Computed values

- SrGeO3 (space group P212121): r2SCAN meta-GGA Sr-projected ⟨ω_ph⟩ 124 1/cm, Ge-projected ⟨ω_ph⟩ 290 1/cm, O-projected ⟨ω_ph⟩ 439 1/cm
- orthorhombic La₂WO₆ (space group P2₁2₁2₁): r2SCAN meta-GGA La-projected ⟨ω_ph⟩ 133 1/cm, W-projected ⟨ω_ph⟩ 188 1/cm, O-projected ⟨ω_ph⟩ 414 1/cm
- Ti3W (space group Fm-3m): r2SCAN meta-GGA Ti-projected ⟨ω_ph⟩ 174 1/cm, W-projected ⟨ω_ph⟩ 88 1/cm
- monoclinic Na₃NpO₄(OH)₂·2H₂O (space group P2₁/c): r2SCAN meta-GGA Na-projected ⟨ω_ph⟩ 171 1/cm, Np-projected ⟨ω_ph⟩ 163 1/cm, O-projected ⟨ω_ph⟩ 377 1/cm, H-projected ⟨ω_ph⟩ 1678 1/cm
- Mn5Si3-type Zr₅Si₃ (space group P6₃/mcm): r2SCAN meta-GGA Zr-projected ⟨ω_ph⟩ 170 1/cm, Si-projected ⟨ω_ph⟩ 289 1/cm
- orthorhombic Ag₂GeS₃ (space group Cmc2₁): r2SCAN meta-GGA Ag-projected ⟨ω_ph⟩ 65 1/cm, Ge-projected ⟨ω_ph⟩ 196 1/cm, S-projected ⟨ω_ph⟩ 247 1/cm
- La4N2Se2S (space group C2/m): r2SCAN meta-GGA La-projected ⟨ω_ph⟩ 120 1/cm, N-projected ⟨ω_ph⟩ 415 1/cm, Se-projected ⟨ω_ph⟩ 105 1/cm, S-projected ⟨ω_ph⟩ 223 1/cm
- tetragonal ThMn₂Ge₂ (space group I4/mmm): r2SCAN meta-GGA Th-projected ⟨ω_ph⟩ 91 1/cm, Mn-projected ⟨ω_ph⟩ 185 1/cm, Ge-projected ⟨ω_ph⟩ 173 1/cm
- Lu2GeO5 (space group C2/c): r2SCAN meta-GGA Lu-projected ⟨ω_ph⟩ 133 1/cm, Ge-projected ⟨ω_ph⟩ 312 1/cm, O-projected ⟨ω_ph⟩ 449 1/cm
- α-NaN₃: r2SCAN meta-GGA Na-projected ⟨ω_ph⟩ 178 1/cm, N-projected ⟨ω_ph⟩ 629 1/cm
- monoclinic ordered Na₁.₅Li₀.₅PbO₃ (space group C2/m): r2SCAN meta-GGA Na-projected ⟨ω_ph⟩ 203 1/cm, Li-projected ⟨ω_ph⟩ 258 1/cm, Pb-projected ⟨ω_ph⟩ 137 1/cm, O-projected ⟨ω_ph⟩ 367 1/cm
- orthorhombic RbAlF₄ (space group Pmmn): r2SCAN meta-GGA Rb-projected ⟨ω_ph⟩ 84 1/cm, Al-projected ⟨ω_ph⟩ 458 1/cm, F-projected ⟨ω_ph⟩ 320 1/cm
- monoclinic Ag₂PdCr₂S₆ (space group C2/m): r2SCAN meta-GGA Ag-projected ⟨ω_ph⟩ 79 1/cm, Pd-projected ⟨ω_ph⟩ 195 1/cm, Cr-projected ⟨ω_ph⟩ 232 1/cm, S-projected ⟨ω_ph⟩ 276 1/cm
- orthorhombic BaLaGaO₄ (space group P2₁2₁2₁): r2SCAN meta-GGA Ba-projected ⟨ω_ph⟩ 99 1/cm, La-projected ⟨ω_ph⟩ 137 1/cm, Ga-projected ⟨ω_ph⟩ 256 1/cm, O-projected ⟨ω_ph⟩ 366 1/cm
- rhombohedral Sc(H₂PO₄)₃ (space group R3c): r2SCAN meta-GGA Sc-projected ⟨ω_ph⟩ 302 1/cm, H-projected ⟨ω_ph⟩ 1649 1/cm, P-projected ⟨ω_ph⟩ 641 1/cm, O-projected ⟨ω_ph⟩ 493 1/cm
- monoclinic Sr₂FeNbO₆ (space group P2₁/c): r2SCAN+U Sr-projected ⟨ω_ph⟩ 126 1/cm, Fe-projected ⟨ω_ph⟩ 250 1/cm, Nb-projected ⟨ω_ph⟩ 258 1/cm, O-projected ⟨ω_ph⟩ 392 1/cm
- monoclinic K₃MoO₃(PO₄) (space group C2/m): r2SCAN meta-GGA K-projected ⟨ω_ph⟩ 129 1/cm, Mo-projected ⟨ω_ph⟩ 278 1/cm, P-projected ⟨ω_ph⟩ 627 1/cm, O-projected ⟨ω_ph⟩ 461 1/cm
- monoclinic LiBa₂AlS₄ (space group P2₁/m): r2SCAN+rVV10 Li-projected ⟨ω_ph⟩ 326 1/cm, Ba-projected ⟨ω_ph⟩ 86 1/cm, Al-projected ⟨ω_ph⟩ 337 1/cm, S-projected ⟨ω_ph⟩ 213 1/cm
- BaCu8P4 (space group I4/m): r2SCAN meta-GGA Ba-projected ⟨ω_ph⟩ 73 1/cm, Cu-projected ⟨ω_ph⟩ 136 1/cm, P-projected ⟨ω_ph⟩ 273 1/cm
- tetragonal RuBi₄I₂ (space group I4/m): r2SCAN+rVV10 Ru-projected ⟨ω_ph⟩ 189 1/cm, Bi-projected ⟨ω_ph⟩ 82 1/cm, I-projected ⟨ω_ph⟩ 61 1/cm
- monoclinic ordered FeSe₀.₅S₁.₅ (space group Pm): r2SCAN meta-GGA Fe-projected ⟨ω_ph⟩ 280 1/cm, Se-projected ⟨ω_ph⟩ 220 1/cm, S-projected ⟨ω_ph⟩ 326 1/cm
- triclinic Er₂Cu(SO₄)₂(TeO₃)₂ (space group P-1): r2SCAN meta-GGA Er-projected ⟨ω_ph⟩ 128 1/cm, Cu-projected ⟨ω_ph⟩ 207 1/cm, Te-projected ⟨ω_ph⟩ 188 1/cm, S-projected ⟨ω_ph⟩ 687 1/cm, O-projected ⟨ω_ph⟩ 481 1/cm
- monoclinic CaVSi₂O₆ (space group C2/c): r2SCAN+U Ca-projected ⟨ω_ph⟩ 209 1/cm, V-projected ⟨ω_ph⟩ 266 1/cm, Si-projected ⟨ω_ph⟩ 586 1/cm, O-projected ⟨ω_ph⟩ 508 1/cm
- rhombohedral VW₄Se₁₀ (space group R3m): r2SCAN+rVV10 V-projected ⟨ω_ph⟩ 259 1/cm, W-projected ⟨ω_ph⟩ 165 1/cm, Se-projected ⟨ω_ph⟩ 194 1/cm
- cubic ErPdSb (space group F-43m): r2SCAN meta-GGA mean phonon frequency 121 1/cm, Debye temperature from the mean lattice vibrational frequency 232 K, widest gap in the phonon density of states 8 1/cm, zero-point energy (ZPE) 22.5 meV atom⁻¹, specific isochoric heat capacity c_v at T = 298 K 0.184 J g⁻¹ K⁻¹
- MnRuSe2 (space group P-4m2): r2SCAN+rVV10 Mn-projected ⟨ω_ph⟩ 208 1/cm, Ru-projected ⟨ω_ph⟩ 167 1/cm, Se-projected ⟨ω_ph⟩ 156 1/cm
- rhombohedral NiCo₄VS₈ (space group R3m): r2SCAN meta-GGA mean phonon frequency 277 1/cm, Debye temperature from the mean lattice vibrational frequency 532 K, widest gap in the phonon density of states 76 1/cm, zero-point energy (ZPE) 51.6 meV atom⁻¹, specific isochoric heat capacity c_v at T = 298 K 0.495 J g⁻¹ K⁻¹
- monoclinic FeGaSbO₆ (space group C2/c): r2SCAN+U mean phonon frequency 373 1/cm, Debye temperature from the mean lattice vibrational frequency 716 K, widest gap in the phonon density of states 13 1/cm, zero-point energy (ZPE) 69.4 meV atom⁻¹, specific isochoric heat capacity c_v at T = 298 K 0.491 J g⁻¹ K⁻¹
- HP-KB3O5 (space group C2/c): r2SCAN meta-GGA K-projected ⟨ω_ph⟩ 125 1/cm, B-projected ⟨ω_ph⟩ 876 1/cm, O-projected ⟨ω_ph⟩ 590 1/cm
- tetragonal Mg₃P₂ (space group P4₂/nmc): r2SCAN meta-GGA Mg-projected ⟨ω_ph⟩ 238 1/cm, P-projected ⟨ω_ph⟩ 254 1/cm
- monoclinic BaMg₃(P₂O₇)₂ (space group P2₁/c): r2SCAN meta-GGA Ba-projected ⟨ω_ph⟩ 102 1/cm, Mg-projected ⟨ω_ph⟩ 303 1/cm, P-projected ⟨ω_ph⟩ 649 1/cm, O-projected ⟨ω_ph⟩ 529 1/cm
- triclinic AgAlSi₃O₈ (space group P-1): r2SCAN meta-GGA Ag-projected ⟨ω_ph⟩ 72 1/cm, Al-projected ⟨ω_ph⟩ 483 1/cm, Si-projected ⟨ω_ph⟩ 603 1/cm, O-projected ⟨ω_ph⟩ 522 1/cm